Calculated properties

monoclinic HfO2(-111) hydroxylated to 2.3 bridged and 2.3 terminal OH groups/nm², C atom (in C5H12CuSi; bonded to 3 H and Si; one of 3 alike) of the adsorbed product of the step O-H* + Cu(hfac)(vtms) → O-Cu(vtms)* + Hhfac (vtms = vinyltrimethylsilane), adsorbed at an areal density of 0.76/nm²
functional: HSE06 ΔSCF on r²SCAN+rVV10 geometries
remark: not checked against measurements; the product may have lower forms
core-level C 1s binding-energy shift (relative to C bonded to 3 H and Si in gaseous Cu(hfac)(vtms)): -0.40 eV

α-cristobalite SiO2(101) with 4.9 single silanols per nm², C atom (in C3H9O2Si; bonded to 3 H and O; one of 2 alike) of the adsorbed product of the step O-H* + SiMe(OMe)3 → O-SiMe(OMe)2* + MeOH, coverage 0.61 per nm²
functional: PBEsol ΔSCF on r²SCAN+rVV10 geometries
remark: not checked against measurements; the product may have lower forms
core-level C 1s binding-energy shift (relative to C bonded to 3 H and O in gaseous SiMe(OMe)3): 0.15 eV